First-principles data

Hf0.25Zr0.75O2 (polar orthorhombic Pca2₁) doped with Ba on 3.12% of the cation sublattice and charge-balanced by vacancies on 1.56% of O sites, relaxed lattice parameters and positions (zero stress), one Zr24Hf7BaO63 SQS, no configurational averaging
functional: r²SCAN+rVV10
average dynamical charge of Ba, Born (transverse): 2.86 e
average dynamical charge of Zr, Born (transverse): 5.32 e
average dynamical charge of Hf, Born (transverse): 5.29 e
average dynamical charge of O, Born (transverse): -2.66 e

GaAs (space group F-43m), Ni_Ga at the Ga core of the perfect 60° dislocation, Burgers vector 1/2⟨110⟩, line along ⟨110⟩, glide plane (111), core structure: glide set, with a 5/7 ring and a single period, one defect per 16.0 Å of line
functional: r²SCAN
remark: this method missed its lab check in Si; includes the potential of a charged line, which depends on the cell
defect–dislocation interaction energy at defect charge q = -1, with attraction counted as positive: 0.56 eV

hexagonal La2O3 with a bare (0001) surface, O atom (in CHO2; bonded to C, and to 2 La of the surface) of reacted HCOOH (split into CHO2 (on La) and H (on O)), surface coverage 0.83 nm⁻²
functional: r²SCAN on r²SCAN+rVV10 geometries
remark: other products may be lower; a little less sure, as it converged slowly
Bader charge of O with the core hole (hole charge included): -0.74 e
adsorbate Bader electron gain in the core-hole state (overstates charge transfer): 0.15

freestanding (001)-oriented antipolar Pbca HfO2 thin film with a thickness of 6 cation layers, indexed with a = 10.0 Å, b = 5.2 Å, c = 5.0 Å, no adsorbates, Y-doped in the first cation layer, 2 Y on Hf sites and 1 O vacancy per 52 Å² cell
functional: PBEsol on r²SCAN+rVV10 geometries
remark: the same calculation in r2SCAN+rVV10 missed its lab check; includes a rearrangement of a face with the dopants in the middle
dopant segregation energy E_seg referenced to the film's middle layers (negative when segregation is favoured): -0.571 eV per Y

Hf0.5Zr0.5O2 (polar orthorhombic Pca2₁) doped with Ba on 3.12% of the cation sublattice and charge-balanced by vacancies on 1.56% of O sites, in-plane lattice fixed to the polar phase's (001) plane at +2% biaxial strain, most stable orientation of this phase, one Zr16Hf15BaO63 special quasirandom structure
functional: r²SCAN
remark: not checked against measurements
pseudocubic lattice parameter, shortest axis: 5.007 Å
pseudocubic lattice parameter bpc, with apc ≤ bpc ≤ cpc: 5.156 Å
longest pseudocubic lattice parameter: 5.394 Å

GeO2 film on the Ge(001) substrate, O atom (bonded to 2 Ge at 1.74 to 1.80 Å with an angle of 167°; 1.8 Å from the defect's centre; 0.5 Å into the Ge from the interface) at a Ge dangling bond (backed by two Ge and one O) (charge -1; 0.3 Å into the Ge from the interface) in a stack
functional: HSE
remark: one small model of the interface
q_IAO(O) in the ground state: -0.83 e

an extra Ru atom in amorphous Y2Si2O7, charge +3, mean over cells' lowest sites
functional: r²SCAN
remark: a learned potential made the glass
M_tot: 1 Bohr magnetons

atomic H adsorbed on Co/Si-terminated CoSi(100) precovered with 3.2 Me-amd per nm², 1.56 nm² cell, Me-amd: N,N'-dimethylacetamidinate
functional: r²SCAN+rVV10//rev-vdW-DF2
remark: the same calculation in rev-vdW-DF2 missed its lab check on clean surfaces; the layer rearranges into a lower form than its reference; the slab's lower magnetic state isn't used
H2(g)-referenced formation energy: -0.46 eV

α-quartz SiO2(0001), fully dehydroxylated, Si–O–Si bridged, etch step (*O)2SiF2 + HF(g) + H2O(g) → (*O)SiF3 + *OH + H2O(g) (HF breaking the Si-O back bond, with H2O as the proton's relay; once the site has reacted with 2 HF), 1.44 nm² slab model
functional: transition-state theory on HSE06-D3(BJ)//r²SCAN+rVV10 with a CCSD(T) cluster correction
remark: r2SCAN+rVV10 missed its lab check on barriers
decadic logarithm of the barrier-crossing rate constant in s⁻¹ from the adsorbed state at 25 °C: 2.3
decadic logarithm of the barrier-crossing rate constant in s⁻¹ from the adsorbed state at 250 °C: 5.6
decadic logarithm of the barrier-crossing rate constant in s⁻¹ from the adsorbed state at 600 °C: 7.2

amorphous GeSe, reaction Ge-Se + NH3 → Ge-NH2 + H-Se of one molecule with one Ge-Se bond, at one 2.51 Å bond picked for a low product, with the attacked Ge bonded to 3 Se, and the leaving Se to 2 Ge at an angle of 101° to the bond
functional: PBE0-D3(BJ) on r²SCAN+rVV10 geometries
remark: barely checked against measurements; a learned potential made the glass; probably about 0.2 eV too low, to judge by coupled cluster on molecules; the attacked bond doesn't fully break
TS energy (relative to the isolated molecule and bare glass): 1.58 eV
activation energy relative to the molecule's lowest-energy state next to the bond: 1.36 eV

bare β-Si3N4(10-10), Cl atom (in ClH2Si; bonded to Si) of reacted SiH2Cl2 (split into ClH2Si (on N) and Cl (on Si)), coverage 0.76 per nm²
functional: r²SCAN on r²SCAN+rVV10 geometries
remark: other products may be lower
Cl Bader charge (ground state): -0.77 e
Bader charge of Cl with the core hole (hole charge included): 0.02 e
adsorbate Bader electron gain in the core-hole state (overstates charge transfer): 0.14

hydrogen-passivated Si(100)-2×1 surface with one hydrogen atom on each dimer atom, etch step (*Si)2(*SiH)SnH + HCl(g) → (*Si)(*SiH)SnHCl + *SiH (HCl breaking the Sn-Si back bond; Sn in place of the reacting Si atom), 1.18 nm² slab model
functional: RPBE//r²SCAN+rVV10
remark: not checked against measurements
E_ads = E(surface + reactant) − E(surface) − E(reactant): 0.12 eV
reaction energy ΔEr (product relative to isolated reactants): 0.26 eV

atomic I adsorbed on Si-terminated NiSi2(111) precovered with 6.1 I per nm², 1.15 nm² cell
functional: RPBE//rev-vdW-DF2
remark: the same calculation in rev-vdW-DF2 missed its lab check on clean surfaces
surface binding energy of the adsorbate, Eb (negative if bound): -1.15 eV
ΔE_ads relative to the clean surface (positive = weaker adsorption): 0.92 eV

In-Ga-Zn oxide (amorphous, 4:1:1 metal atomic ratio), Ga atom (bonded to 4 O; 2.29 Å from the defect) at an O vacancy (charge +2; the missing O was bonded to 2 In, 1 Ga and 1 Zn; nearest metals Zn at 2.2 Å, Ga at 2.3 Å, In at 2.5 Å, In at 2.5 Å and Ga at 3.2 Å)
functional: HSE06 on r²SCAN geometries
remark: such values missed their lab check; a learned potential made the glass; includes a lasting rearrangement of the glass
⁷¹Ga NMR quadrupolar coupling parameter C_Q: 17.7 MHz

cubic In2O3, P_O, 1E20 defects/cm3 of charge +3, P shifted off its lattice site (interstitial-like, adjacent vacancy), phonon scattering by carriers not included
functional: r²SCAN + T-matrix and Boltzmann transport
remark: this method missed its lab check on dopants that give free carriers; the defect's scattering is probably a little low
κL at 200 K: 10.4 W/mK
κL at 400 K: 6.11 W/mK
κL at 600 K: 4.59 W/mK

amorphous In-Ga-Zn oxide (In:Ga:Zn = 1:4:1), Ga atom (bonded to 5 O; 3.91 Å from the defect) at an O vacancy (charge 0; the missing O was bonded to 3 Ga; nearest metals Ga at 1.5 Å, Ga at 1.6 Å, Ga at 2.6 Å, Ga at 3.5 Å and Zn at 3.5 Å)
functional: r²SCAN
remark: such values missed their lab check; a learned potential made the glass
⁷¹Ga NMR quadrupolar coupling parameter C_Q: 21.4 MHz
ηQ: 0.35

fluorinated monoclinic HfO2(001), with 7.6 bridging F per nm², then modified (added HF: 0.9 per nm²), recoil ejection of HfF from the surface, single trajectory, 14.12 eV kick to the whole HfF group along the outward normal (4 Hf-O and 2 Hf-F surface bonds, Hf 1.74 Å below the topmost atom), 1.06 nm² cell at 0 K, fragment taken as the kicked atoms with the ligands they carried, less any lost on the way
functional: r²SCAN molecular dynamics
remark: may be off, as the trajectory didn't conserve energy well
total on-site magnetic moment of the departing fragment's atoms at 14.8 fs: 0.00 Bohr magnetons
total on-site magnetic moment of the departing fragment's atoms at 29.8 fs: 0.00 Bohr magnetons
total on-site magnetic moment of the departing fragment's atoms at 46.3 fs: 0.00 Bohr magnetons
total on-site magnetic moment of the departing fragment's atoms at 64.3 fs: 0.00 Bohr magnetons
total on-site magnetic moment of the departing fragment's atoms at 88.3 fs: 0.00 Bohr magnetons
total on-site magnetic moment of the departing fragment's atoms at 119.8 fs: 0.00 Bohr magnetons

rutile-type TiO2–ZrO2 superlattice with (101) interfaces, cation planes per layer: 1/3, stress: zero, SG Pc
functional: r²SCAN+rVV10
remark: not checked against measurements
O character of the VBM: 0.99
Ti contribution to the conduction band minimum: 0.85
O contribution to the conduction band minimum: 0.08
Zr contribution to the conduction band minimum: 0.07

Si vacancy with added H near the interface of Si4O5N2 on Si(001), 1.0 Å from interface 1 on the Si side
functional: r²SCAN
remark: one site in one model; shallow levels aren't counted; the passivant doesn't stay bonded at the defect; the defect moves or rebonds away from this site
stable defect charge at EF − EV = 0, with EV that of Si: 1 e
q(EF = EC), Si: -1 e

ZnTe:P (F-43m, [P] = 1.1×10²¹ cm⁻³, 6.25% of the Te sublattice), periodic dopants (q = 0), undoped r2SCAN+rVV10 cell
functional: r²SCAN
remark: not checked against measurements
mean linear strain ε_lin if the fixed-cell constraint were released: -0.773 %
lattice strain Δa/a0 normalised by the number of dopant atoms per unit volume: -6.96 Å3
calculated energy gap change attributable purely to doping-induced lattice strain: 0.119 eV

tBuNH2 adsorbed on bare monoclinic ZrO2(-111), molecularly adsorbed at 0.75 per nm²
functional: HSE06-D3//r²SCAN+rVV10
adsorption energy, negative when adsorption is favourable: -1.74 eV

gaseous SiCl3(hmds), name: (bis(trimethylsilyl)amino)trichlorosilane
functional: binary-encounter-Bethe (BEB) theory on Hartree-Fock orbitals with an ωB97M-V threshold
remark: not checked against measurements
E(σ_max) for electron-impact ionization: 73 eV

reaction Ru(Me-amd)2(CO)2(g) → Ru(s) + 2 CH3CHNCH3(g) + CH2NH(g) + HCN(g) + 2 CO(g), Me-amd: N,N'-dimethylacetamidinate
functional: ωB97M(2) with measured sublimation enthalpies
remark: the same calculation in ωB97M-V missed its lab check
heat of reaction at 298 K (ΔH): 3.83 eV

gas-phase dissociative ionization e⁻ + La(NMe2)2(OH) → La(NMe2)2 + OH⁺ + 2 e⁻
functional: PBE0-D3(BJ)//ωB97X-D3(BJ)
remark: not checked against measurements
thermodynamic threshold (T = 0 K): 17.94 eV

Ir (space group Fm-3m), [1-12] step on the (110) surface, no reconstruction, monolayer-high, from the (11 9 -1) vicinal surface with 11.1 Å wide terraces
functional: r²SCAN+rVV10 on rescaled PBEsol geometries
remark: rough, as it depends on the slab's thickness; such dipoles came out smaller than the few measured ones
step-edge dipole p_step per unit cell along the step (positive if the work function drops): -0.030 D

H-covered GaN(000-1) surface, reaction SiH2(g) + H* → SiH3* (insertion in a surface bond) at a surface N atom, three out of four top-layer atoms carry H, 1.05 nm² simulation cell
functional: transition-state theory on r²SCAN+rVV10
remark: not checked against measurements
log k (base 10, s⁻¹) referenced to the adsorbed state, T = 700 °C: -0.6
log k (base 10, s⁻¹) referenced to the adsorbed state, T = 900 °C: 2.0
log k (base 10, s⁻¹) referenced to the adsorbed state, T = 1100 °C: 3.7

alpha-Al2O3, Mg_Al–Si_Al, charge +1, spin 1/2, about C1 symmetry, nucleus: Al with 6 O at 1.83 to 1.98 Å, 1.87 Å from the atom with the most spin
functional: PBEsol on HSE06 geometries
remark: the isotropic part lacks core polarization
²⁷Al isotropic hyperfine coupling constant: -16.1 MHz
²⁷Al dipolar hyperfine coupling b (A∥ = a_iso + 2b): 0.42 MHz

reaction 1/2 [ScI3]2(g) + 5/2 SiH3CH3(g) → ScSi(s) + 3/2 SiI2(g) + 5/2 H2(g) + 5/2 CH4(g)
functional: ωB97M(2) with measured sublimation enthalpies and rev-vdW-DF2's formation energy of the solid
remark: the same calculation in ωB97M-V missed its lab check
heat of reaction at 298 K (ΔH): 2.77 eV

rutile TiO2, W_Ti, charge 0, spin 1, about Cs symmetry, nucleus: O with 2 Ti at 1.95 to 2.00 Å and 1 W at 1.99 Å, 4.6 Å from the atom with the most spin, mean of 2 alike
functional: PBEsol on HSE06 geometries
remark: the sign means little, as η is near 1
nuclear quadrupole coupling constant of ¹⁷O: 1.50 MHz

SrF2(111), reaction Sr(NH3)* + 2 F* → Sr vacancy + SrF2(NH3)(g) at a top Sr atom (originally bonded to 7 F), A = 1.29 nm² per surface cell
functional: rev-vdW-DF2//r²SCAN+rVV10
remark: not checked against measurements
desorption energy (E_des) of the etch product: 5.91 eV

cation-codoped polar orthorhombic Hf0.5Zr0.5O2 containing Sr (6.25% of cation sites) and Nb (12.5% of cation sites), no applied stress, one quasirandom Hf13Zr13Nb4Sr2O64 supercell, single-domain homogeneous reversal, Pbcm-mediated, O crossing from one side of the cation planes to the other
functional: r²SCAN
remark: not checked against measurements
energy barrier for polarization reversal: 134.0 meV per formula unit
energy of the switched state relative to the initial state, with the dopant sites unchanged: 0.7 meV per formula unit
half the switched polarization along c: 73.9 μC cm⁻²

Br-substituted bixbyite Y2O3(111) (initially bare, 4.6 O nm⁻² replaced, 2 Br for each), A = 1.94 nm² per surface cell
functional: r²SCAN+rVV10
remark: a rebuilt layer, which a real surface needn't reach; from a provisional projection
average Br–Y ICOHP of added Br bonded to 3 Y: -2.32 eV
average Br–Y ICOBI of added Br atoms coordinated to 3 Y: 0.37